Computed values

r²SCAN molecular dynamics run on amorphous SiO2 with Si-CH3 at a density of 4.1 nm⁻², one impact of a neutral 15 eV Ar atom, incident along the normal, on a line that passes 0.98 Å from H 1.2 Å above the top and 1.54 Å from H 1.4 Å above the top, slab at 0 K (remark: not checked against measurements; a longer run might end differently; one trajectory, not a mean; a learned potential made the glass) finished: relaxed depth of the Ar that stays (below the host's highest atom, negative above it) = 0.5 Å, distance from the Ar that stays to the nearest H atom (after relaxing) = 3.26 Å, number of the slab's bonds left broken (between the atoms that remain, after relaxing) = 0.00, number of new bonds in the slab (between the atoms that remain, after relaxing) = 0.00